Formula & Symmetry & Method & Remark & Mixing enthalpy with respect to F$\bar{4}$3m AlN and F$\bar{4}$3m InN [meV atom⁻¹] \\
\hline
ordered Al$_{0.25}$In$_{0.75}$N & P$\bar{4}$3m, No. 215 & DFT-HSE06 & doubtful: it includes the strain energy of another functional's geometry & 39.65 \\